DFT results

| crystal | system | functional | remark | result |
|---|---|---|---|---|
| the reaction SiH3Cl* → SiH3* + Cl* on Si-terminated Mo3Si(110) precovered with 17.0 O per nm² | 1.35 nm² cell | harmonic transition-state theory on RPBE//rev-vdW-DF2 | the surface itself rearranges; the layer rearranges into a lower form than its reference; it may split as it lands; the layer has a lower arrangement that the search missed; the barrier may be too high, as the path starts above the reactants' lowest state; counts from the reactant's rearranged layer; the top may be too high, as its layer is in a higher form than the reactant's; the search may have missed a lower arrangement of the layer; may include a further rebuilding of the surface; the reactant is unbound in this method, so this means little | log10 of the forward rate constant in s⁻¹ (200 °C) -24.7; log10 of the forward rate constant in s⁻¹ (300 °C) -18.4; log10 of the forward rate constant in s⁻¹ (400 °C) -14.0 |
| the reaction Hf(CH3O)(MeCp)2(NH)* → Hf(CH3OH)(MeCp)2N* on Hf/N-terminated HfN(100) | - | harmonic transition-state theory on rev-vdW-DF2 | this method missed its lab check on barriers | log10 of the forward rate constant in s⁻¹ (200 °C) -13.3; log10 of the forward rate constant in s⁻¹ (300 °C) -8.7; log10 of the forward rate constant in s⁻¹ (400 °C) -5.5; log10 of the backward rate constant in s⁻¹ (300 °C) 7.2 |
| reaction RhCp(CO)2* + O* → RhCp(CO)* + CO2* on Rh(211) precovered with 7.9 O per nm² | in-plane cell area 1.78 nm² | harmonic transition-state theory on r2SCAN+rVV10//rev-vdW-DF2 | the same calculation in rev-vdW-DF2 missed its lab check on clean surfaces' barriers; the layer rearranges into a higher form than its reference, and a lower one may exist; an adsorbate's ring lies on the surface, and has nearly left its metal; the barrier may be too low, as DFT didn't follow the whole path; the slab's lower magnetic state isn't used; may be too fast, as any rise to the separated fragments isn't counted | log10 of the forward rate constant in s⁻¹ (200 °C, per site at unit coverages) -6.7; log10 of the forward rate constant in s⁻¹ (300 °C, per site at unit coverages) -3.2; log10 of the forward rate constant in s⁻¹ (400 °C, per site at unit coverages) -0.7 |
| dissociation of adsorbed CHOH into adsorbed COH and H on Mo/Si-terminated tetragonal MoSi2(110) | - | harmonic transition-state theory on r2SCAN+rVV10//rev-vdW-DF2 | the same calculation in rev-vdW-DF2 missed its lab check on barriers | log10 of the forward rate constant in s⁻¹ (200 °C) 10.8; log10 of the forward rate constant in s⁻¹ (300 °C) 11.3; log10 of the forward rate constant in s⁻¹ (400 °C) 11.7; log10 of the backward rate constant in s⁻¹ (300 °C, per site at unit coverages) 6.2 |
| H2* → 2 H* on ethylbenzene-precovered Ru(10-15) (2.4 PhEt nm⁻²) | 1.69 nm² cell, PhEt: ethylbenzene | harmonic transition-state theory on rev-vdW-DF2 | this method missed its lab check on clean surfaces' barriers; an adsorbed state may be short-lived; it may split as it lands; getting through the layer probably has a higher barrier; no saddle, as the path falls straight to the products | log10 of the forward rate constant in s⁻¹ (200 °C) 10.0; log10 of the forward rate constant in s⁻¹ (300 °C) 10.1; log10 of the forward rate constant in s⁻¹ (400 °C) 10.2 |
| the reaction CH3CH2CH2C* → CH3CH2CHC* + H* on Ir(100) | - | harmonic transition-state theory on RPBE//rev-vdW-DF2 | - | log10 of the forward rate constant in s⁻¹ (200 °C) 6.9; log10 of the forward rate constant in s⁻¹ (300 °C) 8.0; log10 of the forward rate constant in s⁻¹ (400 °C) 8.8; log10 of the backward rate constant in s⁻¹ (300 °C, per site at unit coverages) 7.3 |
| reaction NiCp(NO)* → Ni(Cp)* + NO* on Al/Ni-terminated NiAl(110) precovered with 12.8 Al per nm² | in-plane cell area 0.94 nm² | harmonic transition-state theory on r2SCAN+rVV10//rev-vdW-DF2 | the same calculation in rev-vdW-DF2 missed its lab check on clean surfaces' barriers; the surface itself rearranges; may be too fast, as any rise to the separated fragments isn't counted | log10 of the forward rate constant in s⁻¹ (200 °C) 3.8; log10 of the forward rate constant in s⁻¹ (300 °C) 5.3; log10 of the forward rate constant in s⁻¹ (400 °C) 6.3; log10 of the reaction probability per collision from the gas (300 °C) 0.0 |
| *AlH2I → *AlHI + *H on Ni2Al3(10-11) (Al-terminated) | - | harmonic transition-state theory on RPBE//rev-vdW-DF2 | - | log10 of the forward rate constant in s⁻¹ (200 °C) 9.5; log10 of the forward rate constant in s⁻¹ (300 °C) 10.0; log10 of the forward rate constant in s⁻¹ (400 °C) 10.5; log10 of the backward rate constant in s⁻¹ (300 °C, per site at unit coverages) 8.6; log10 of the reaction probability per collision from the gas (300 °C) 0.0 |
| transfer of H from adsorbed Mo((CH3)3CN)2Cl2 to the surface, giving Mo(CH3C(CH2)(CH3)N)((CH3)3CN)Cl2* and H*, on Mo(110) carrying 14.3 Zn per nm² | in-plane cell area 1.75 nm² | harmonic transition-state theory on RPBE//rev-vdW-DF2 | an adsorbed state may be short-lived; may be too fast, as any rise to the separated fragments isn't counted; the reactant is unbound in this method, so this means little | log10 of the forward rate constant in s⁻¹ (200 °C) -6.5; log10 of the forward rate constant in s⁻¹ (300 °C) -3.2; log10 of the forward rate constant in s⁻¹ (400 °C) -0.9 |
| dissociation of adsorbed Co(CH2CHCH2)(CO)3 into adsorbed Co(CO)3 and CH2CHCH2 on Si-terminated CoSi2(111) with 8.1 preadsorbed H atoms per nm² | in-plane cell area 1.49 nm² | harmonic transition-state theory on optB88-vdW//rev-vdW-DF2 | the same calculation in rev-vdW-DF2 missed its lab check on clean surfaces' barriers; the layer has a lower arrangement that the search missed; a lower path may have been missed; may be too fast, as any rise to the separated fragments isn't counted | log10 of the forward rate constant in s⁻¹ (200 °C) 8.9; log10 of the forward rate constant in s⁻¹ (300 °C) 9.8; log10 of the forward rate constant in s⁻¹ (400 °C) 10.5 |
| reaction Pt(CH3)3(Cp)* → Pt(CH3)2(Cp)* + CH3* on Si-terminated PtSi(011) (axes b < a < c) precovered with 3.8 CH3 per nm² | in-plane cell area 1.58 nm² | harmonic transition-state theory on RPBE//rev-vdW-DF2 | the saddle is mainly another motion than the bond's breaking; may be too fast, as any rise to the separated fragments isn't counted; the reactant is unbound in this method, so this means little | log10 of the forward rate constant in s⁻¹ (200 °C) 4.3; log10 of the forward rate constant in s⁻¹ (300 °C) 5.9; log10 of the forward rate constant in s⁻¹ (400 °C) 6.9 |
| loss of SiH3 from adsorbed Si3H8, giving SiH3SiH2* and SiH3*, on Si-terminated TaSi2(10-12) already carrying 7.9 CH3 per nm² | in-plane cell area 1.53 nm² | harmonic transition-state theory on RPBE//rev-vdW-DF2 | the surface itself rearranges; the layer rearranges into a lower form than its reference; an adsorbed state may be short-lived; it may split as it lands; the layer has a lower arrangement that the search missed; counts from the reactant's rearranged layer; the top may be too high, as its layer is in a higher form than the reactant's; further bonds break past the saddle; the reactant is unbound in this method, so this means little | log10 of the forward rate constant in s⁻¹ (200 °C) -13.5; log10 of the forward rate constant in s⁻¹ (300 °C) -9.4; log10 of the forward rate constant in s⁻¹ (400 °C) -6.6 |
| the reaction Al(C2H5)2(EtCp)* → Al(C2H5)2* + (EtCp)* on Al-terminated RuAl(100) | - | harmonic transition-state theory on RPBE//rev-vdW-DF2 | an adsorbate's ring lies on the surface, and has nearly left its metal; no saddle, and the path may rise further | log10 of the forward rate constant in s⁻¹ (200 °C) 12.7; log10 of the forward rate constant in s⁻¹ (300 °C) 12.7; log10 of the forward rate constant in s⁻¹ (400 °C) 12.7 |
| splitting of adsorbed CH2OH into adsorbed HCHO and one hydrogen adatom on the nitrogen-terminated (10-11) plane of epsilon-phase TaN | - | harmonic transition-state theory on RPBE//rev-vdW-DF2 | - | log10 of the forward rate constant in s⁻¹ (200 °C) 10.0; log10 of the forward rate constant in s⁻¹ (300 °C) 10.5; log10 of the forward rate constant in s⁻¹ (400 °C) 10.8; log10 of the backward rate constant in s⁻¹ (300 °C, per site at unit coverages) -5.0 |
| reaction NiCp2* → Ni(Cp)* + (Cp)* on Ni/Si-terminated NiSi(111) precovered with 1.3 (Cp) per nm² | in-plane cell area 1.54 nm² | harmonic transition-state theory on rev-vdW-DF2 | this method missed its lab check on clean surfaces' barriers; the saddle is mainly another motion than the bond's breaking; may be too fast, as any rise to the separated fragments isn't counted | log10 of the forward rate constant in s⁻¹ (200 °C) 2.9; log10 of the forward rate constant in s⁻¹ (300 °C) 4.8; log10 of the forward rate constant in s⁻¹ (400 °C) 6.2 |
| surface step Ti(CH3)Cl3* + AlCl3* → Ti(CH3)Cl2* + AlCl4* on the aluminum-terminated (110) face of Al3Ti | - | harmonic transition-state theory on rev-vdW-DF2 | this method missed its lab check on barriers; further bonds break past the saddle | log10 of the forward rate constant in s⁻¹ (200 °C, per site at unit coverages) 4.0; log10 of the forward rate constant in s⁻¹ (300 °C, per site at unit coverages) 5.6; log10 of the forward rate constant in s⁻¹ (400 °C, per site at unit coverages) 6.6; log10 of the backward rate constant in s⁻¹ (300 °C, per site at unit coverages) 11.4 |
| Si2H6* → SiH3SiH2* + H* on F-precovered, Si-terminated NbSi2(10-12) (16.3 F/nm²) | in-plane cell area 1.53 nm² | harmonic transition-state theory on RPBE//rev-vdW-DF2 | the surface itself rearranges; it may split as it lands; the layer has a lower arrangement that the search missed; the layer rearranges into a higher form than its reference, and a lower one may exist; may include a further rebuilding of the surface; the reactant is unbound in this method, so this means little | log10 of the forward rate constant in s⁻¹ (200 °C) -7.7; log10 of the forward rate constant in s⁻¹ (300 °C) -4.4; log10 of the forward rate constant in s⁻¹ (400 °C) -2.0 |
| reaction Sc(Cp)* → Sc(cyclo[CCHCHCHCH])* + H* on Al/Sc-terminated Al3Sc(111) precovered with 6.9 Sc per nm² | in-plane cell area 1.16 nm² | harmonic transition-state theory on RPBE//rev-vdW-DF2 | the program warned about an electronic state | log10 of the forward rate constant in s⁻¹ (200 °C) 5.0; log10 of the forward rate constant in s⁻¹ (300 °C) 6.2; log10 of the forward rate constant in s⁻¹ (400 °C) 7.1; log10 of the backward rate constant in s⁻¹ (300 °C, per site at unit coverages) 1.6 |
| dissociation of adsorbed SiIOCH3 to adsorbed CH3O and SiI on Si-terminated HfSi(210) (lattice constants b < c < a) | - | harmonic transition-state theory on RPBE//rev-vdW-DF2 | - | log10 of the forward rate constant in s⁻¹ (200 °C) 8.2; log10 of the forward rate constant in s⁻¹ (300 °C) 9.2; log10 of the forward rate constant in s⁻¹ (400 °C) 9.8; log10 of the backward rate constant in s⁻¹ (300 °C, per site at unit coverages) 6.4 |
| SiCl2OCH3* ⟶ SiClOCH3* + Cl* on the Si-terminated ZrSi2(021) surface (c < a < b) | - | harmonic transition-state theory on rev-vdW-DF2 | this method missed its lab check on barriers | log10 of the forward rate constant in s⁻¹ (200 °C) 4.5; log10 of the forward rate constant in s⁻¹ (300 °C) 5.9; log10 of the forward rate constant in s⁻¹ (400 °C) 7.0; log10 of the backward rate constant in s⁻¹ (300 °C, per site at unit coverages) 2.5 |
| Al(CH3)2I* → Al(CH3)2* + I* on the Al-terminated D0₂₃ ZrAl3(110) surface | - | harmonic transition-state theory on optB88-vdW//rev-vdW-DF2 | the same calculation in rev-vdW-DF2 missed its lab check on barriers | log10 of the forward rate constant in s⁻¹ (200 °C) 11.9; log10 of the forward rate constant in s⁻¹ (300 °C) 12.0; log10 of the forward rate constant in s⁻¹ (400 °C) 12.1; log10 of the backward rate constant in s⁻¹ (300 °C, per site at unit coverages) 9.4; log10 of the reaction probability per collision from the gas (300 °C) 0.0 |
| reaction RhF6* → RhF5* + F* on Si-terminated MnP-type RhSi(011) (axes b < a < c) precovered with 3.8 N(CH3)2 per nm² | in-plane cell area 1.58 nm² | harmonic transition-state theory on r2SCAN+rVV10//rev-vdW-DF2 | the same calculation in rev-vdW-DF2 missed its lab check on clean surfaces' barriers; the layer rearranges into a higher form than its reference, and a lower one may exist; may be too fast, as any rise to the separated fragments isn't counted | log10 of the forward rate constant in s⁻¹ (200 °C) 9.6; log10 of the forward rate constant in s⁻¹ (300 °C) 10.1; log10 of the forward rate constant in s⁻¹ (400 °C) 10.5 |
| reaction MoCp2* → Mo(cyclo[CCHCHCHCH])(Cp)* + H* on Si-terminated Mo5Si3(110) | - | harmonic transition-state theory on optB88-vdW//rev-vdW-DF2 | the same calculation in rev-vdW-DF2 missed its lab check on barriers | log10 of the forward rate constant in s⁻¹ (200 °C) 10.9; log10 of the forward rate constant in s⁻¹ (300 °C) 11.4; log10 of the forward rate constant in s⁻¹ (400 °C) 11.7; log10 of the backward rate constant in s⁻¹ (300 °C, per site at unit coverages) 3.7 |
| CoH(PF3)4* → Co(PF3)4* + H* on Co/Si-terminated CoSi(100) with 2.6 preadsorbed N(CH3)2 per nm² | in-plane cell area 1.56 nm² | harmonic transition-state theory on r2SCAN+rVV10//rev-vdW-DF2 | the same calculation in rev-vdW-DF2 missed its lab check on clean surfaces' barriers; it may split as it lands; the slab's lower magnetic state isn't used; may be too fast, as any rise to the separated fragments isn't counted | log10 of the forward rate constant in s⁻¹ (200 °C) 9.5; log10 of the forward rate constant in s⁻¹ (300 °C) 10.1; log10 of the forward rate constant in s⁻¹ (400 °C) 10.6 |